First-principles data

Task: estimate the r2SCAN+U result for Ca2EuCu2O4Cl2 (I4/mmm).
Answer: Cl-site Vzz -0.15 ×10²¹ V/m², Cl-site field-gradient asymmetry parameter 0.21, unsigned quadrupole coupling constant (QCC) of Cl 0.298 MHz and highest-frequency Cl NQR line 0.150 MHz

Task: estimate the DFT-r2SCAN result for MgPtAl2 (Cmcm).
Answer: C44 36.1 GPa, C55 72.7 GPa and C66 52.0 GPa

Task: estimate the DFT-r2SCAN result for Ta4Ru5Al (P4/mmm).
Answer: absorption cross section per particle volume (C_abs/V) for a small sphere immersed in water, 400 to 700 nm 7.9 μm²/μm³ and absorption cross section per particle volume (C_abs/V) for a small sphere immersed in water, 700 to 1350 nm 5.3 μm²/μm³

Q: What does r2SCAN+rVV10 give for Rb4AuH3 (Pmmm)?
A: The distance to the convex hull is 63 meV per atom, the E_coh is 1.98 eV/atom, the density is 3.65 g/cm³ and the DFT+SOC formation energy is -0.195 eV/atom.

Q: What does r2SCAN+rVV10 give for BaPdBi (P63/mmc)?
A: The barium 5d density of states at the Fermi energy per eV per barium atom is 0.42, the palladium 4d density of states at the Fermi energy per eV per palladium atom is 0.67, the bismuth 6s density of states at the Fermi energy per eV per bismuth atom is 0.020 and the bismuth 6p density of states at the Fermi energy per eV per bismuth atom is 1.38.

Task: estimate the DFT-r2SCAN result for YNb2Ga4 (I4/mmm).
Answer: mean imaginary part of the interband dielectric function from 800 to 2500 nm 29

Task: estimate the r2SCAN+SOC result for CsRb2SrBr5 (Immm).
Answer: hole-band spin splitting 0.00 meV, valence-band spin-splitting strength αv 0.00 eV Å, conduction-band spin splitting Δc 0.00 meV and coefficient α of the linear-in-k spin splitting in the conduction band 0.00 eV Å

Q: What does DFT-r2SCAN give for Cs2CuF6 (I4/mmm)?
A: The formation energy is -2.22 eV/atom.

Q: What does DFT-r2SCAN give for CrNi2Ir (Pmm2)?
A: The magnetic moment is 0.00 Bohr magnetons per atom.

Q: What does DFT-r2SCAN give for Th3P4-type Nd3S4?
A: The CIELAB lightness L* is 48, the CIE a* is 5, the colour coordinate b* is -7 and the colour coordinate C* (CIELAB) is 8.

Task: estimate the r2SCAN+U+rVV10 result for KPbFe2Cl8 (P1).
Answer: maximum integrated spin magnetization within an atomic sphere 3.90 μ_B

Task: estimate the DFT-r2SCAN result for Ti2Nb3Sn2 (C2/m).
Answer: interband ε2 at 3 eV 17 and interband ε2 at 5 eV 11